First-principles data

| Crystal | System | Method | Remark | log10 of the equilibrium fractional coverage by the intact molecule at 250 °C, ignoring reactions |
|---|---|---|---|---|
| clean (0001) facet of Ru | tricarbonyl(2,3-dimethylbutadiene)ruthenium adsorbed on a full inhibitor layer of aniline (bound by aniline → C6H6N* + ½ H2; 1.9 per nm²), less one molecule per cell,, lateral cell area 1.57 nm², under 10 Pa of gas | transition-state theory on r2SCAN+rVV10 | not checked against measurements; with estimated vibrations | 0.0 |